Crystal, Space group, System, Functional, Remark, Greatest distance moved by any host atom [Å]
rhombohedral InGa2AlO6, "R3, no. 146", "neutral H in an interstitial position, 40-atom cell", DFT (PBEsol), -, 0.246
Ni, Fm-3m, "neutral Ni interstitial, 27-atom cell", DFT (PBE), -, 0.331
tetragonal Bi2O2Se (bismuth oxyselenide), "I4/mmm, no. 139", "neutral interstitial Se, 25-atom cell", DFT (PBEsol), -, 1.102
trigonal SrAl2Si2, "P-3m1, no. 164", "neutral interstitial Sr, 30-atom cell", DFT (PBEsol), -, 0.216
trigonal Ga4Se3S, "P3m1, no. 156", "neutral Ga-site vacancy (site 3 of 4), under -2.4% of biaxial strain in the (0001) plane, 32-atom cell", PBE+D3(BJ), doubtful, 1.301
tetragonal HfZrO4 (HZO), "P-4m2, no. 115", "neutral interstitial Hf, 24-atom cell", DFT (PBEsol), -, 2.420
tetragonal WGeSi, "I4mm, no. 107", "neutral H in an interstitial position, 27-atom cell", DFT (PBEsol), -, 0.150
trigonal magnesium antimonide, -, "neutral Cu in an interstitial position, 30-atom cell", DFT (PBE), -, 0.429
ZrTa4C5, C2/m, "neutral O interstitial, 30-atom cell", r2SCAN meta-GGA, -, 0.351
KYOS, Pmm2, "neutral O vacancy, 32-atom cell", DFT (PBEsol), -, 0.216
TaWSe2Te2, P3m1, "neutral Te interstitial, 24-atom cell", rev-vdW-DF2, -, 2.320
Ga2Al5, R-3m, "neutral N interstitial, 28-atom cell", DFT (PBE), -, 0.149
monoclinic Ga3AlN2P2, "Cm, no. 8", "neutral Ga-site vacancy (next to 2 N), 32-atom cell", r2SCAN meta-GGA, -, 0.569
hexagonal WTiC2, "P-6m2, no. 187", "neutral interstitial Ti, 32-atom cell", r2SCAN meta-GGA, -, 0.141
tetragonal MgCr2O4 (magnesium chromite), "I4_1/amd, no. 141", "neutral H in an interstitial position, 28-atom cell", r2SCAN meta-GGA, -, 0.430
trigonal Pt3SSe5, "P3m1, no. 156", "neutral O in an interstitial position, 36-atom cell", PBE+D3(BJ), -, 0.491